Calculated properties

1. Pt₃TaSe₈ in No. 10, +3.6% (100) biaxial strain, out-of-plane dimension fixed: PBE+D3(BJ) (remark: doubtful: the average over energy may be far from the value at the Fermi level itself, and can even change the other way) density of states within about 0.4 eV of the Fermi level 0.383 states/eV per atom
2. thiospinel Co₃S₄, +0.8% strain applied along the [001] axis: DFT-PBE density of states within about 0.4 eV of the Fermi level 0.666 states/eV per atom, energy relative to the unstrained cell 0.334 meV/atom, uniaxial stress, positive in tension 1.089 GPa
3. Ruddlesden–Popper FeSr₂O₃F: DFT-PBEsol (remark: doubtful) density of states within about 0.4 eV of the Fermi level 0.260 states/eV per atom, spin polarisation near the Fermi level -61.86 %
4. MgCaTe₂Se₈ in No. 82: DFT-PBEsol density of states within about 0.4 eV of the Fermi level 0.472 states/eV per atom
5. Ba3Au2 in R-3: r2SCAN+SOC density of states within about 0.4 eV of the Fermi level 0.825 states/eV per atom
6. La-123 (Cu₃LaBa₂O₇), under biaxial strain of -0.8% in the (001) plane: DFT-PBEsol (remark: doubtful) density of states within about 0.4 eV of the Fermi level 0.341 states/eV per atom
7. Ta₂CN in No. 59: DFT-PBE density of states within about 0.4 eV of the Fermi level 0.366 states/eV per atom, energy relative to the Pmmm order 11.64 meV/atom
8. Nb3TiSe8 in C2/m: DFT-PBE density of states within about 0.4 eV of the Fermi level 0.640 states/eV per atom
9. Ti5Ga4 in P63/mcm, +3% uniaxial strain along [0001], other dimensions held: DFT-PBEsol density of states within about 0.4 eV of the Fermi level 1.080 states/eV per atom, energy relative to the unstrained cell 7.919 meV/atom, uniaxial stress, positive in tension 5.989 GPa
10. Co₃TaZr₂ in No. 8, constrained to the Ti₂TaCo₃ lattice: DFT (LDA) density of states within about 0.4 eV of the Fermi level 0.812 states/eV per atom
11. Ti₂VHfO₈ in No. 65: DFT-PBEsol (remark: doubtful) density of states within about 0.4 eV of the Fermi level 0.275 states/eV per atom, spin polarisation near the Fermi level 90.32 %
12. InBP₂ in No. 156: r2SCAN+D4 density of states within about 0.4 eV of the Fermi level 0.364 states/eV per atom